InGaZnO4 (amorphous), In atom (neighbours O at 2.06, 2.18, 2.20, 2.21, 2.27 and 2.32 Å; nearest metal Ga at 3.08 Å; 6.27 Å from the defect) at an O vacancy holding one H (charge 0; as H on metal; the missing O was bonded to 3 In and 1 Zn; nearest metals Zn at 1.8 Å, In at 2.2 Å, In at 2.4 Å, In at 2.4 Å and Ga at 3.7 Å) / LAK on r2SCAN geometries (remark: not checked against measurements; a learned potential made the glass; it may ionize in a larger cell; the isotropic part lacks core polarization; this form is never the stable one in HSE06) / isotropic ¹¹⁵In hyperfine coupling: 101 MHz / principal ¹¹⁵In hyperfine value (smallest in size): 98.0 MHz / principal ¹¹⁵In hyperfine value (middle in size): 98.0 MHz / principal ¹¹⁵In hyperfine value (largest in size): 107 MHz
amorphous In-Zn-O with In:Zn = 1:3, In atom (neighbours O at 2.07, 2.09, 2.18 and 2.21 Å; nearest metal Zn at 2.99 Å; 2.61 Å from the defect) at an O vacancy holding one H (charge 0; as H on metal; the missing O was bonded to 2 In and 2 Zn; nearest metals In at 2.0 Å, Zn at 2.1 Å, Zn at 2.3 Å, In at 2.6 Å and Zn at 2.7 Å) / HSE06 on r2SCAN geometries (remark: not checked against measurements; a learned potential made the glass; it may ionize in a larger cell; this method's Ga and In couplings were 30 to 70% too small in two measured radicals; the isotropic part lacks core polarization; this form is never the stable one in HSE06) / isotropic ¹¹⁵In hyperfine coupling: 1223 MHz / principal ¹¹⁵In hyperfine value (smallest in size): 1173 MHz / principal ¹¹⁵In hyperfine value (middle in size): 1175 MHz / principal ¹¹⁵In hyperfine value (largest in size): 1320 MHz
amorphous oxide with a metal composition of In:Ga:Zn = 2:1:1, metal with the most spin at an O vacancy (charge +1) / HSE06 on r2SCAN geometries (remark: not checked against measurements; a learned potential made the glass; this method's Ga and In couplings were 30 to 70% too small in two measured radicals; the isotropic part lacks core polarization; such forms are almost never the stable ones; some sites may ionize in a larger cell) / isotropic ¹¹⁵In hyperfine coupling (mean over 18 sites where that is In): 2694 MHz / isotropic ¹¹⁵In hyperfine coupling (lowest of 18 sites where that is In): 1409 MHz / isotropic ¹¹⁵In hyperfine coupling (highest of 18 sites where that is In): 4307 MHz / scatter (1σ) of the isotropic ¹¹⁵In hyperfine coupling (over 18 sites where that is In): 1046 MHz / isotropic ¹¹⁵In hyperfine coupling (mean over the 11 sites where it's bonded to 4 O): 3062 MHz
amorphous In-Ga-O with In:Ga = 1:5, metal with the most spin at an O vacancy (charge +1) / r2SCAN meta-GGA (remark: not checked against measurements; a learned potential made the glass; this method's Ga and In couplings were 30 to 70% too small in two measured radicals; the isotropic part lacks core polarization; such forms are almost never the stable ones; some sites may ionize in a larger cell) / isotropic ¹¹⁵In hyperfine coupling (mean over 5 sites where that is In): 3690 MHz / isotropic ¹¹⁵In hyperfine coupling (lowest of 5 sites where that is In): 2028 MHz / isotropic ¹¹⁵In hyperfine coupling (highest of 5 sites where that is In): 6729 MHz / scatter (1σ) of the isotropic ¹¹⁵In hyperfine coupling (over 5 sites where that is In): 1814 MHz
amorphous oxide with a metal composition of In:Ga:Zn = 1:1:2, In atom (neighbours O at 2.09, 2.12, 2.14, 2.16 and 2.37 Å; nearest metal Ga at 3.08 Å; 4.77 Å from the defect) at an O vacancy with one H 4.7 Å away (charge 0; as H on metal; the missing O was bonded to 1 In and 2 Zn; the metals nearest to the vacant site are In at 1.6 Å, Zn at 2.2 Å, Zn at 2.4 Å, Zn at 3.1 Å and Ga at 3.4 Å) / HSE06 on r2SCAN geometries (remark: not checked against measurements; a learned potential made the glass; it may ionize in a larger cell; this method's Ga and In couplings were 30 to 70% too small in two measured radicals; the isotropic part lacks core polarization; this form is never the stable one in HSE06) / isotropic ¹¹⁵In hyperfine coupling: 256 MHz / principal ¹¹⁵In hyperfine value (smallest in size): 252 MHz / principal ¹¹⁵In hyperfine value (middle in size): 252 MHz / principal ¹¹⁵In hyperfine value (largest in size): 265 MHz
amorphous In-Zn-O with In:Zn = 1:1, In atom (neighbours O at 2.09, 2.09, 2.11, 2.20 and 2.26 Å; nearest metal Zn at 3.21 Å; 4.7 Å from the defect) at an O vacancy holding one H (charge 0; as H on metal; the missing O was bonded to 3 In; nearest metals In at 2.0 Å, In at 2.3 Å, Zn at 2.8 Å, In at 2.8 Å and Zn at 3.2 Å) / HSE06 on r2SCAN geometries (remark: not checked against measurements; a learned potential made the glass; it may ionize in a larger cell; this method's Ga and In couplings were 30 to 70% too small in two measured radicals; the isotropic part lacks core polarization; this form is never the stable one in HSE06) / isotropic ¹¹⁵In hyperfine coupling: 71.4 MHz / principal ¹¹⁵In hyperfine value (smallest in size): 69.4 MHz / principal ¹¹⁵In hyperfine value (middle in size): 69.7 MHz / principal ¹¹⁵In hyperfine value (largest in size): 75.2 MHz
amorphous In-Ga-O with In:Ga = 1:2, In atom (neighbours O at 2.09, 2.10, 2.18, 2.26 and 2.27 Å; nearest metal Ga at 3.04 Å; 3.14 Å from the defect) at an O vacancy (charge +1; the missing O was bonded to 3 Ga; nearest metals Ga at 1.6 Å, Ga at 1.8 Å, Ga at 2.1 Å, In at 3.1 Å and Ga at 3.6 Å) / LAK on r2SCAN geometries (remark: not checked against measurements; a learned potential made the glass; it may ionize in a larger cell; the isotropic part lacks core polarization; this form is never the stable one in HSE06) / isotropic ¹¹⁵In hyperfine coupling: 87.0 MHz / principal ¹¹⁵In hyperfine value (smallest in size): 85.0 MHz / principal ¹¹⁵In hyperfine value (middle in size): 85.0 MHz / principal ¹¹⁵In hyperfine value (largest in size): 90.0 MHz
amorphous In-Ga-Zn oxide (In:Ga:Zn = 1:2:1), In atom (neighbours O at 2.08, 2.10, 2.15, 2.20, 2.36 and 2.54 Å; nearest metal Ga at 3.06 Å; 4.1 Å from the defect) at an O vacancy holding one H (charge 0; as H on metal; the missing O was bonded to 1 In, 1 Ga and 1 Zn; nearest metals Zn at 1.7 Å, Ga at 2.0 Å, In at 2.6 Å, Ga at 3.1 Å and Ga at 3.3 Å) / HSE06 on r2SCAN geometries (remark: not checked against measurements; a learned potential made the glass; it may ionize in a larger cell; this method's Ga and In couplings were 30 to 70% too small in two measured radicals; the isotropic part lacks core polarization; this form is never the stable one in HSE06) / isotropic ¹¹⁵In hyperfine coupling: 72.2 MHz / principal ¹¹⁵In hyperfine value (smallest in size): 71.4 MHz / principal ¹¹⁵In hyperfine value (middle in size): 71.7 MHz / principal ¹¹⁵In hyperfine value (largest in size): 73.4 MHz
amorphous oxide with a metal composition of In:Ga:Zn = 1:1:4, In atom (neighbours O at 2.17, 2.19, 2.22, 2.22, 2.35 and 2.54 Å; H at 2.13 Å; nearest metal Zn at 3.09 Å; 2.12 Å from the defect) at an O vacancy with one H 2.3 Å away (charge 0; as H on metal; the missing O was bonded to 1 In and 3 Zn; the metals nearest to the vacant site are Zn at 1.7 Å, Zn at 1.8 Å, Zn at 1.8 Å, In at 2.3 Å and Ga at 3.6 Å) / HSE06 on r2SCAN geometries (remark: not checked against measurements; a learned potential made the glass; it may ionize in a larger cell; this method's Ga and In couplings were 30 to 70% too small in two measured radicals; the isotropic part lacks core polarization; this form is never the stable one in HSE06) / isotropic ¹¹⁵In hyperfine coupling: 119 MHz / principal ¹¹⁵In hyperfine value (smallest in size): 109 MHz / principal ¹¹⁵In hyperfine value (middle in size): 110 MHz / principal ¹¹⁵In hyperfine value (largest in size): 139 MHz
amorphous In-Ga-O with In:Ga = 1:1, In atom (neighbours O at 2.09, 2.10, 2.14, 2.21 and 2.30 Å; nearest metal Ga at 3.13 Å; 2.06 Å from the defect) at an O vacancy (charge +1; the missing O was bonded to 1 In and 2 Ga; nearest metals Ga at 1.6 Å, In at 2.1 Å, Ga at 2.8 Å, In at 3.4 Å and Ga at 3.5 Å) / r2SCAN meta-GGA (remark: not checked against measurements; a learned potential made the glass; this method's Ga and In couplings were 30 to 70% too small in two measured radicals; the isotropic part lacks core polarization) / isotropic ¹¹⁵In hyperfine coupling: 862 MHz / principal ¹¹⁵In hyperfine value (smallest in size): 822 MHz / principal ¹¹⁵In hyperfine value (middle in size): 827 MHz / principal ¹¹⁵In hyperfine value (largest in size): 938 MHz
amorphous In-Ga-Zn oxide (In:Ga:Zn = 5:1:3), In atom (neighbours O at 2.11, 2.16, 2.17, 2.18, 2.29 and 2.30 Å; nearest metal Zn at 3.25 Å; 5.13 Å from the defect) at an O vacancy with one H 2.3 Å away (charge 0; as H on metal; the missing O was bonded to 3 In and 1 Zn; the metals nearest to the vacant site are In at 1.9 Å, In at 2.0 Å, In at 2.7 Å, Zn at 2.7 Å and In at 3.4 Å) / r2SCAN meta-GGA (remark: not checked against measurements; a learned potential made the glass; the structure isn't a minimum in HSE06; this method's Ga and In couplings were 30 to 70% too small in two measured radicals; the isotropic part lacks core polarization; this form is never the stable one in HSE06) / isotropic ¹¹⁵In hyperfine coupling: 79.0 MHz / principal ¹¹⁵In hyperfine value (smallest in size): 76.3 MHz / principal ¹¹⁵In hyperfine value (middle in size): 76.6 MHz / principal ¹¹⁵In hyperfine value (largest in size): 84.2 MHz
amorphous In-Ga-Zn oxide (In:Ga:Zn = 3:2:1), In atom (neighbours O at 2.06, 2.16, 2.21, 2.29, 2.35, 2.40 and 2.48 Å; nearest metal Zn at 2.88 Å; 4.09 Å from the defect) at an O vacancy holding one H (charge 0; as H on metal; the missing O was bonded to 4 In; nearest metals In at 2.1 Å, In at 2.1 Å, In at 2.1 Å, In at 2.6 Å and In at 2.9 Å) / LAK on r2SCAN geometries (remark: not checked against measurements; a learned potential made the glass; it may ionize in a larger cell; the isotropic part lacks core polarization; this form is never the stable one in HSE06) / isotropic ¹¹⁵In hyperfine coupling: 114 MHz / principal ¹¹⁵In hyperfine value (smallest in size): 111 MHz / principal ¹¹⁵In hyperfine value (middle in size): 111 MHz / principal ¹¹⁵In hyperfine value (largest in size): 120 MHz
amorphous In-Ga-Zn oxide (In:Ga:Zn = 1:3:2), In atom (neighbours O at 2.02, 2.15, 2.15 and 2.61 Å; nearest metal Ga at 2.94 Å; 2.02 Å from the defect) with the most spin in its sphere at an O vacancy with one H 2.4 Å away (charge 0; as H on metal; the missing O was bonded to 2 In, 1 Ga and 1 Zn; the metals nearest to the vacant site are In at 2.0 Å, In at 2.1 Å, Ga at 2.2 Å, Zn at 2.5 Å and Zn at 3.6 Å) / HSE06 on r2SCAN geometries (remark: not checked against measurements; a learned potential made the glass; this method's Ga and In couplings were 30 to 70% too small in two measured radicals; the isotropic part lacks core polarization; this form is never the stable one in HSE06) / isotropic ¹¹⁵In hyperfine coupling: 4662 MHz / principal ¹¹⁵In hyperfine value (smallest in size): 4567 MHz / principal ¹¹⁵In hyperfine value (middle in size): 4571 MHz / principal ¹¹⁵In hyperfine value (largest in size): 4848 MHz
amorphous oxide with a metal composition of In:Ga:Zn = 2:3:1, In atom (neighbours O at 2.11, 2.12, 2.14, 2.17 and 2.28 Å; nearest metal Ga at 3.11 Å; 4.2 Å from the defect) at an O vacancy with one H 2.3 Å away (charge 0; as H on metal; the missing O was bonded to 2 In and 1 Ga; the metals nearest to the vacant site are Ga at 1.7 Å, In at 1.8 Å, In at 2.5 Å, Ga at 2.9 Å and Zn at 3.1 Å) / LAK on r2SCAN geometries (remark: not checked against measurements; a learned potential made the glass; the isotropic part lacks core polarization; this form is never the stable one in HSE06) / isotropic ¹¹⁵In hyperfine coupling: 58.1 MHz / principal ¹¹⁵In hyperfine value (smallest in size): 56.0 MHz / principal ¹¹⁵In hyperfine value (middle in size): 56.3 MHz / principal ¹¹⁵In hyperfine value (largest in size): 62.0 MHz
amorphous In-Zn-O with In:Zn = 5:1, In atom (neighbours O at 2.08, 2.09, 2.13 and 2.17 Å; H at 2.24 Å; nearest metal Zn at 3.12 Å; 2.11 Å from the defect) at an O vacancy with one H 2.3 Å away (charge 0; as H on metal; the missing O was bonded to 3 In; the metals nearest to the vacant site are In at 1.9 Å, In at 2.1 Å, In at 2.2 Å, In at 2.9 Å and In at 3.3 Å) / LAK on r2SCAN geometries (remark: not checked against measurements; a learned potential made the glass; it may ionize in a larger cell; the isotropic part lacks core polarization; this form is never the stable one in HSE06) / isotropic ¹¹⁵In hyperfine coupling: 1068 MHz / principal ¹¹⁵In hyperfine value (smallest in size): 1019 MHz / principal ¹¹⁵In hyperfine value (middle in size): 1021 MHz / principal ¹¹⁵In hyperfine value (largest in size): 1163 MHz
amorphous oxide with a metal composition of In:Ga:Zn = 10:1:1, In atom (neighbours O at 2.05, 2.20 and 2.20 Å; nearest metal Zn at 2.90 Å; 2.78 Å from the defect) with the most spin in its sphere at an O vacancy holding one H (charge 0; as H on metal; the missing O was bonded to 3 In and 1 Ga; nearest metals Ga at 1.8 Å, In at 2.3 Å, In at 2.5 Å, In at 2.8 Å and In at 3.5 Å) / r2SCAN meta-GGA (remark: not checked against measurements; a learned potential made the glass; it may ionize in a larger cell; this method's Ga and In couplings were 30 to 70% too small in two measured radicals; the isotropic part lacks core polarization; this form is never the stable one in HSE06) / isotropic ¹¹⁵In hyperfine coupling: 6703 MHz / principal ¹¹⁵In hyperfine value (smallest in size): 6612 MHz / principal ¹¹⁵In hyperfine value (middle in size): 6613 MHz / principal ¹¹⁵In hyperfine value (largest in size): 6884 MHz